First-principles data

CoAu5 (C2/m) | N12 | magnetic moment 0.27 μB per atom